compound, space group, case, functional, remark, formation energy [eV]
Zr4FeGa, "P4/mcc, tetragonal", "neutral native Ga interstitial, 24-atom cell, μ_i = μ_i(pure element)", MACE-MPA-0 (machine-learned potential), -, 0.6
Sc2Zr2Ag, "I4/mmm, tetragonal", "neutral Zr-site vacancy, 25-atom cell, μ_i = μ_i(pure element)", HSE06, doubtful: it includes the strain energy of another functional's geometry, 2.1
Ga3AlSb4, "Amm2, orthorhombic", "neutral Al-site vacancy, 32-atom cell, μ_i = μ_i(pure element)", r2SCAN, doubtful: it includes the strain energy of another functional's geometry, 2.5
Cu2SiSe3, "Imm2, orthorhombic", "neutral antisite Se on the Cu sublattice, 30-atom cell, μ_i = μ_i(pure element)", PET-OMat-S (machine-learned potential), -, 1.7
Ga8As3Sb5, "Pm, monoclinic", "neutral Ga-site vacancy (site 5 of 8), 32-atom cell, μ_i = μ_i(pure element)", r2SCAN, -, 2.3
ZnIr2Sn2, "P-3m1, trigonal", "neutral C in an interstitial position, 30-atom cell, μ_i = μ_i(pure element)", PBEsol, doubtful, 2.6
HfTiPt2Se8, C2, "neutral Hf-on-Pt antisite (site 2 of 2), 36-atom cell, from the pure elements", SevenNet-0 (machine-learned potential), doubtful: it includes the strain energy of another functional's geometry, -2.7
Y6As2SbBi3, "P-1, triclinic", "neutral Y-site vacancy (next to 3 As and 3 Bi), 36-atom cell, μ_i = μ_i(pure element)", MACE-MPA-0 (machine-learned potential), -, 3.9
BaZn3Ga, I4mm, "neutral Zn interstitial, 25-atom cell, from the pure elements", PET-OMat-S (machine-learned potential), doubtful: it relaxed to a cell whose proportions differ from the given one's by over 8%, 1.0
Hf4VC5, "R-3m, rhombohedral", "neutral C-site vacancy (site 1 of 3), 30-atom cell, μ_i = μ_i(pure element)", r2SCAN, -, 1.2
SrRh4Ga6, P-6m2, "neutral Ga vacancy (5-fold site), 33-atom cell, from the pure elements", PBEsol, -, 2.5
YCd2BiO6, R3, "neutral H interstitial, 30-atom cell, from the pure elements", MACE-MPA-0 (machine-learned potential), -, -1.2
WCrMn4, F-43m, "neutral Cr-on-W antisite, 24-atom cell, from the pure elements", MACE-MPA-0 (machine-learned potential), "doubtful: the cells may differ in a second way, such as a distortion that only some of them made, so their differences needn't come from the stated change", 0.7
IrCuZn6, Pmm2, "neutral Ir-on-Zn antisite (site 3 of 4), 32-atom cell, from the pure elements", r2SCAN, -, 0.1
Cd4ZnS4Te, "Cm, monoclinic", "neutral Cd-site vacancy (site 1 of 4), 30-atom cell, μ_i = μ_i(pure element)", PBEsol, -, 2.6
Ba6PtS5, C2/m, "neutral Ba interstitial, 36-atom cell, from the pure elements", HSE06, doubtful: it includes the strain energy of another functional's geometry, 3.3